First-principles data

compound  case  functional  remark  result
reaction MoH2(Cp)* → MoH(Cp)* + H* on Mo(321)  -  optB88-vdW//rev-vdW-DF2  this method puts whole depositions too far uphill  ΔE_r (each adsorbed species calculated separately) -0.17 eV
reaction cyclo[CH(SiCl)CHCHCHCH]* → cyclo[CH(Si)CHCHCHCH]* + Cl* on Si/Ti-terminated C54-TiSi2(131) (axes a < b < c)  -  RPBE//rev-vdW-DF2  not checked against measurements  ΔE_r (each adsorbed species calculated separately) -1.33 eV
*MoONCl + *H → *MoON + *HCl over Mo/N-terminated β-phase Mo₂N(001)  -  r2SCAN+rVV10//rev-vdW-DF2  this method puts whole depositions too far uphill  ΔE_r (each adsorbed species calculated separately) 2.44 eV
Ru (0001), bare  reaction CoCp(CO)2 → CoCp(CO)2* (between the inhibitors; CoCp(CO)2 = dicarbonyl(cyclopentadienyl)cobalt) at a full inhibitor layer of bis(dimethylamino)dimethylsilane (bound by SiMe2(NMe2)2 → SiC6H17N2* + ½ H2; 1.9 per nm²), in-plane cell area 1.57 nm²  optB88-vdW//r2SCAN+rVV10  not checked against measurements; the inhibitors move aside, over an unknown barrier  reaction energy to the adsorbed products, relative to the separated reactants -1.46 eV
CHC* dissociation to C2* + H* on the HfN(100) surface exposing both Hf and N  -  r2SCAN+rVV10//rev-vdW-DF2  not checked against measurements; the program warned about an electronic state  ΔE_r (each adsorbed species calculated separately) 0.19 eV
reaction cyclo[C(CH3)(SiI)CHCHCHCH]* → (MeCp)* + SiI* on Si-terminated ZrSi2(021) (axes c < a < b)  -  optB88-vdW//rev-vdW-DF2  not checked against measurements  ΔE_r (each adsorbed species calculated separately) -0.77 eV
amorphous HfO2 with 6.7 OH per nm²  reaction HfCl4 → HfCl3* + Cl* at a full inhibitor layer of butylamine (bound by BuNH2 + OH* → C4H10N* + H2O; 4.2 per nm²), less one molecule per cell,, 1.19 nm² cell  ωB97M-V//r2SCAN+rVV10  not checked against measurements; one patch of a glass that a learned potential made  reaction energy to the adsorbed products, relative to the separated reactants -2.02 eV
reaction Sc(Me-amd)Cp2* → Sc(CH3NC(CH3)NCH2)Cp2* + H* on Al/Sc-terminated Al3Sc(111)  Me-amd: N,N'-dimethylacetamidinate  rev-vdW-DF2  this method puts whole depositions too far uphill  ΔE_r (each adsorbed species calculated separately) -0.11 eV
decomposition of surface-bound CHCHC to surface-bound CHC and CH on aluminum-terminated RuAl(100)  -  r2SCAN+rVV10//rev-vdW-DF2  not checked against measurements  ΔE_r (each adsorbed species calculated separately) 1.02 eV
Y₂Si₂O₇ glass  reaction Y-O + HF → Y-F + H-O of one molecule with one Y-O bond, lowest among the bonds of this kind examined  r2SCAN on r2SCAN+rVV10 geometries  the same calculation in r2SCAN+rVV10 missed its lab check on reaction energies; a learned potential made the glass; the search is unsure in glasses with a metal; the attacked bond doesn't fully break  reaction energy ΔE referenced to the isolated molecule and the bare glass, negative if favorable -2.14 eV
the reaction Rh(CH2CHCH2)(CO)2* + H* → Rh(CO)2* + CH3CHCH2* on Rh(211)  -  r2SCAN+rVV10//rev-vdW-DF2  this method puts whole depositions too far uphill; the slab's lower magnetic state isn't used  ΔE_r (each adsorbed species calculated separately) 0.12 eV
MgSiO₃ glass  reaction Si-O + NH3 → Si-NH2 + H-O of one molecule with one Si-O bond, a single typical 1.63 Å bond between the attacked Si (bound to 4 O) and the leaving O (bound to 2 Si, bond angle 125°)  r2SCAN on r2SCAN+rVV10 geometries  the same calculation in r2SCAN+rVV10 missed its lab check on reaction energies; a learned potential made the glass; other bonds change too; the search is unsure in glasses with a metal  reaction energy ΔE referenced to the isolated molecule and the bare glass, negative if favorable 1.96 eV
SiN:H (amorphous, H content 20 at.%, model Si₄₄N₆₂H₂₆)  reaction Si-H + HF → Si-F + H2 of one molecule with one Si-H bond, at one 1.48 Å bond selected for a low transition-state energy, attacked Si coordinated by H (1.48 Å) and three N (1.71, 1.76 and 1.79 Å), leaving H by 1 Si  r2SCAN on r2SCAN+rVV10 geometries  the same calculation in r2SCAN+rVV10 missed its lab check on reaction energies; the glass is a bond-switching model  ΔE_r (free gas + empty glass → reacted glass + free gaseous byproduct, < 0 if favorable) -1.49 eV
the reaction CH2CH* → CH2C* + H* on Pt(111)  -  rev-vdW-DF2  not checked against measurements  ΔE_r (each adsorbed species calculated separately) -0.24 eV
the reaction SiH2CH2CHCH2* → SiHCH2CHCH2* + H* on Co/Si-terminated CoSi2(110)  -  RPBE//rev-vdW-DF2  not checked against measurements; the surface itself rearranges  ΔE_r (each adsorbed species calculated separately) 0.00 eV
the reaction cyclo[CH(SiI3)CHCHCHCH]* → cyclo[CH(SiI2)CHCHCHCH]* + I* on Ni/Si-terminated NiSi(111)  -  r2SCAN+rVV10//rev-vdW-DF2  not checked against measurements  ΔE_r (each adsorbed species calculated separately) -1.67 eV
amorphous TiO2 with 4.1 OH per nm²  reaction O-[C6H11]* + MoO2Cl2 → O-MoOCl2(O[C6H11])* at a full inhibitor layer of 3-hexyne (bound by hexyne + H* → C6H11*; 2.7 per nm²), 1.46 nm² cell  HSE06-D3(BJ)//r2SCAN+rVV10  not checked against measurements; one patch of a glass that a learned potential made  reaction energy to the adsorbed products, relative to the separated reactants -0.62 eV
the reaction (CH3)3CNH* → (CH3)3CN* + H* on N-terminated ε-TaN(10-11)  -  rev-vdW-DF2  not checked against measurements  ΔE_r (each adsorbed species calculated separately) -0.91 eV
elementary step SiBr₂I₂* → SiBrI₂* + Br* on the Si-terminated (210) surface of TiSi (cell with b < c < a)  -  rev-vdW-DF2  not checked against measurements; an adsorbate has partly split  ΔE_r (each adsorbed species calculated separately) -0.89 eV
a-Si₃N₄ with 4.3 NH₂/nm² and 4.3 NH/nm²  reaction N-H* + Ru(PhEt)(Et-chd) → N-Ru(Et-chd)(PhEt·H)* (Ru(PhEt)(Et-chd) = (1-ethyl-1,4-cyclohexadiene)(ethylbenzene)ruthenium) at a full inhibitor layer of acetylacetone (enol) (bound by Hacac + NH2* → C5H7O2* + NH3; 3.4 per nm²), less one molecule per cell,, in-plane cell area 1.16 nm²  rev-vdW-DF2//r2SCAN+rVV10  not checked against measurements; its edge-sharing tetrahedra may be unusually reactive; one patch of a glass that a learned potential made; the slab has a lower form  reaction energy to the adsorbed products, relative to the separated reactants 2.10 eV
otherwise H-covered 4H-SiC(000-1) with bilayer steps  reaction SiH2(g) → SiH2* (addition to dangling bonds; the Si atom bridges the two sites) at two neighbouring atoms of a step's edge (bare Si and bare Si), 2.62 nm² cell  ωB97M-V//r2SCAN+rVV10  not checked against measurements; a structure isn't fully relaxed; its electronic state is in doubt  ΔE_rxn from the separated reactants to the product -4.33 eV
the reaction Al(CH3)2ClF* → Al(CH3)2Cl* + F* on Al-terminated Al3Ta(110)  -  rev-vdW-DF2  this method puts whole depositions too far uphill  ΔE_r (each adsorbed species calculated separately) 0.23 eV
reaction Ti(CH3CH(CH3)O)2(NH)* → Ti(CH3CH(CH3)O)2N* + H* on N/Ti-terminated TiN(100)  -  r2SCAN+rVV10//rev-vdW-DF2  this method puts whole depositions too far uphill  ΔE_r (each adsorbed species calculated separately) 0.55 eV
the reaction CHNC(CH3)NC* → CNC(CH3)NC* + H* on Co/Si-terminated CoSi(100)  -  optB88-vdW//rev-vdW-DF2  not checked against measurements  ΔE_r (each adsorbed species calculated separately) 0.37 eV
Al₀.₂₅Ga₀.₇₅N(0001) with co-adsorbed H on surrounding sites  reaction NH2* + H* → NH3(g) (recombinative desorption) at two neighbouring top atoms (Ga-NH2 and Ga-H), θ_H = 0.75 ML, cell area 1.04 nm²  RPBE//r2SCAN+rVV10  not checked against measurements; one random arrangement of the alloy; the surface rearranged as it relaxed  net reaction energy to the desorbed, separated products 2.08 eV; surface reaction energy excluding product desorption 0.83 eV; energy cost of desorbing the gaseous product from the surface 1.26 eV
hydroxylated monoclinic ZrO₂(001) surface with a bridging OH density of 7.5 nm⁻²  reaction O-H* + Hf(NMe2)4 → O-Hf(NMe2)3* + HNMe2 (first ligand exchange), in-plane supercell area 1.07 nm²  rev-vdW-DF2//r2SCAN+rVV10  not checked against measurements  ΔE_rxn from the separated reactants to the separated products -1.90 eV; energy of reaction from isolated reactants to isolated products, at the best site identified -2.37 eV; energy of the adsorbed products relative to the separated reactants, before desorption -2.38 eV; energy cost of desorbing the gaseous product from the surface 0.48 eV
Al₂O₃ glass  reaction Al-O + H2S → Al-SH + H-O of one molecule with one Al-O bond, one bond chosen as representative, 1.82 Å long, coordination 5 O at the attacked Al and 3 Al at the leaving O, angles to the bond at that O 118° and 132°  rev-vdW-DF2 on r2SCAN+rVV10 geometries  the same calculation in r2SCAN+rVV10 missed its lab check on reaction energies; a learned potential made the glass; other bonds change too; the search is unsure in glasses with a metal; the attacked bond doesn't fully break; includes a lasting rearrangement of the glass  reaction energy ΔE referenced to the isolated molecule and the bare glass, negative if favorable 3.15 eV
the reaction H2O* → OH* + H* on Al/Ni-terminated NiAl(110) precovered with 10.7 O per nm²  0.94 nm² cell  r2SCAN+rVV10//rev-vdW-DF2  not checked against measurements; the surface itself rearranges; an adsorbed state may be short-lived  ΔE_r (each adsorbed species calculated separately) -0.41 eV
AlCl₃F* dissociation to AlCl₃* + F* on the RhAl(110) surface exposing both Al and Rh  -  optB88-vdW//rev-vdW-DF2  this method puts whole depositions too far uphill  ΔE_r (each adsorbed species calculated separately) 0.51 eV
clean AlN(10-10)  reaction Be (adatom) + Al (top layer) → Be (top layer) + Al (adatom) (an adatom's exchange into the top layer), 1.23 nm² cell  HSE06-D3(BJ)//r2SCAN+rVV10  not checked against measurements  reaction energy -0.55 eV
the reaction cyclo[CH(SiI2)CHCHCHCH]* → cyclo[CH(SiI)CHCHCHCH]* + I* on Si-terminated Mo3Si(110)  -  optB88-vdW//rev-vdW-DF2  not checked against measurements  ΔE_r (each adsorbed species calculated separately) 0.21 eV
elementary step Ni(acac)2* + O* → Ni(CH₃C(O)CHC(CH₂)O)(acac)* + OH* over Ni(111)  acac: acetylacetonate  RPBE//rev-vdW-DF2  this method puts whole depositions too far uphill  ΔE_r (each adsorbed species calculated separately) -0.09 eV